Simulation summary

[r2SCAN+U shifted to the HSE06 gap] ZnFeIrO6 in P-31c: refractive index at long wavelengths = 3.57, electronic permittivity = 12.7, refractive index at 589 nm = 4.34, birefringence at long wavelengths = 0.756, birefringence at 589 nm = 1.559, onset of direct absorption at 1 per μm = 1.43 eV